SrLaCuCoO<sub>5</sub> (Pmm2, no. 25) | HSE | calculated band-gap energy: 2.58 eV
brannerite-type CuV2O6 (C2/m) | r²SCAN+U+rVV10 | V/N: 10.6 Å³/atom